Simulation summary

[DFT-r2SCAN] CsInS2 (space group R-3m): theoretical band gap = 2.43 eV
[DFT-PBEsol] MgZnSe2 (space group I-42d): bulk elastic modulus = 56 GPa
[DFT-HSE06] AgCuZnSiTeSe3 (space group P1): average nearest-neighbor distance around Te (CN = 4) = 2.621 angstrom
[DFT-PBEsol] AgTeF6 (space group Fm-3m), +1.6% biaxial strain in the (111) plane: theoretical band gap = 0.00 eV
[mBEEF] La2Co2O3S2 (space group I4/mmm) (remark: not the ground state): density of states within about 0.2 eV of the Fermi energy = 0.207 states/eV per atom, spin polarisation near the Fermi level = -93.34 %, max. atomic spin moment m_s = 2.538 μ_B
[DFT-PBEsol] NaCl-type InSe, +2.25% biaxial strain in the (001) plane, other dimensions held: density of states within about 0.2 eV of the Fermi energy = 0.500 states/eV per atom, ⟨v_F⟩ = 8.330 10⁵ m/s, energy relative to the unstrained structure = 9.738 meV atom⁻¹, mean in-plane stress σ_∥ (positive = tensile) = 2.524 GPa
[DFT-r2SCAN] HfZrRu2Sb2 (hafnium zirconium ruthenium antimonide) (space group P-4m2), +2.4% uniaxial strain along [110], other dimensions held: min. optical phonon freq. at Γ (imag. as negative) = 81.49 cm-1
[DFT-r2SCAN] Ba3SrAg4Se6 (barium strontium silver selenide) (space group Cm), -1.5% biaxial strain in the (100) plane, other dimensions held (remark: doubtful: two programs disagree under PBEsol): energy relative to the unstrained structure = 4.409 meV atom⁻¹